Computed values

crystal & symmetry & case & method & remark & result \\
\hline
Zr₅Sb₃N & P6₃/mcm & slab: large & RPBE & - & DFT-RPBE adsorption energy E_ads of H -0.85 eV \\
SrDy₃Si₄ & P2₁/m & - & r2SCAN+rVV10 & 4f moments left out & net spin moment 0.00 μB per atom \\
TaNi₂Be & P6₃/mmc & (101̄0)-oriented surface, NM calculation & GGA-PBEsol & - & work function φ 4.44 eV \\
OsPt₂ & Immm & (051)-oriented surface & r²SCAN & - & work function φ 5.54 eV \\